First-principles data

[rMS-RPBEl] Pd2Pt4V (C2/m, no. 12), (100) slab, film thickness 8.6 Å: calculated band gap = 0.0 eV
[HSE06] B19 VPt (Pmma), (001) surface, 14.2 Å film: calculated band gap = 0.0 eV
[PBEsol] Ni2LaMgAs2 (P-3m1, no. 164), (11-20) slab, film thickness 8.2 Å: calculated band gap = 0.0 eV
[HISS] YAgS2 (C2): calculated band gap = 2.7 eV
[HSE12s] Ag5ZrMg4 (P4/mmm, no. 123), (101) slab, film thickness 12.4 Å: calculated band gap = 0.0 eV
[HSE06+D3(BJ)] NbWMoSe6 (Cm): calculated band gap = 0.0 eV
[PBEsol] Sn2Zn2La3 (Immm, no. 71), (100) slab, film thickness 8.9 Å: calculated band gap = 0.0 eV
[PBEsol] PdSc (Cmcm, no. 63), (001) slab, film thickness 8.9 Å: calculated band gap = 0.0 eV; vs expt.: bulk PdSc (CsCl type, Pm-3m): band gap = 0 eV (a metal, no gap)
[HSE06] GdSi, (010) film, about 8 Å thick, with La for the outermost Gd: calculated band gap = 0.0 eV
[r²SCAN] AlCuCa, slab model of the (100) surface, ~14 Å thick, indexed on the ordered crystal's axes, outermost Cu replaced by Ag: calculated band gap = 0.0 eV
[LDA] YScTa2N4O2 (Cm): calculated band gap = 1.0 eV
[SCAN+rVV10] NbMo4 (I4/m), (100) surface, 7.1 Å film: calculated band gap = 0.0 eV
[r²SCAN] In5Se (Cm, no. 8), (010) slab, film thickness 3.8 Å: calculated band gap = 0.0 eV
[SCAN+rVV10] Ga6Te2Se3S (Cm, no. 8), 2D slab, 2-layer-thick film: calculated band gap = 1.7 eV
[HSE06] GaCu2Mn (Fm-3m, no. 225), (110) slab, film thickness 8.3 Å: calculated band gap = 0.0 eV
[HSE06] InY2P (R-3m, no. 166), (11-20) slab, film thickness 5.8 Å: calculated band gap = 0.0 eV
[BLYP] PdHg (P213), (001) surface, 13.0 Å film: calculated band gap = 0.0 eV
[HSE06+D3(BJ)] InAl5Se5S (Cm): calculated band gap = 1.9 eV
[HSE06+D3] ordered SbSe1.5S0.5 (Cm, no. 8): calculated band gap = 1.5 eV
[HSE06] VHf4N4 (I4/m, no. 87), (110) slab, film thickness 4.9 Å: calculated band gap = 0.0 eV
[HISS+SOC] double perovskite AuAgCs2Cl6 (I4/mmm, no. 139), (100) slab, film thickness 10.8 Å: calculated band gap = 2.7 eV
[LDA] HfCs2Cl4Br2 (C2/m, no. 12), (110) slab, film thickness 12.7 Å: calculated band gap = 3.6 eV
[HSE06] PdK2S2 (Immm, no. 71), (100) slab, film thickness 9.0 Å (remark: doubtful: the run may have ended in a false, metastable or unconverged electronic or spin state): calculated band gap = 0.0 eV
[PBEsol] Ni2Co2Pd2Ge3 (Amm2, no. 38): calculated band gap = 0.0 eV
[MS0] InRh5Ta4 (P4/mmm, no. 123): calculated band gap = 0.0 eV
[HSE06] Ga2HgTe2Se2 (P1, no. 1): calculated band gap = 1.5 eV
[rMS-RPBEl] ZnAuPdMg (F-43m, no. 216), (110) slab, film thickness 8.8 Å: calculated band gap = 0.0 eV
[HSE06] NiCs2H4 (I4/mmm, no. 139): calculated band gap = 2.8 eV
[HISS] Ti2HfSb, slab model of the (001) surface, ca. 8 Å thick, in the ordered crystal's own setting: calculated band gap = 0.0 eV
[BEEF-vdW] VTi3C2N2 (Cm, no. 8), (010) slab, film thickness 7.4 Å: calculated band gap = 0.0 eV
[HSE06] YAu2 (I4/mmm), (001) surface, 13.4 Å film: calculated band gap = 0.0 eV
[HSE06] Pb2O3 (R-3, no. 148): calculated band gap = 2.0 eV